- ilmenite ZnSnO3, (10-11) surface, 17.5-Å-thick slab: HLE16 ionization potential 8.23 eV
- Hf1 S2 (No. 166), two-dimensional crystal, 3 monolayers: rVV10 ionization potential 6.51 eV
- As1 Cu1 Ge1 Se1 (No. 160), (11-20) surface, 7.9-Å-thick slab: LDA ionization potential 5.22 eV
- Nb2 S6 Se4 Sn3 (No. 8), two-dimensional crystal, 2 monolayers: HSE06+D3(BJ) (remark: doubtful) ionization potential 5.76 eV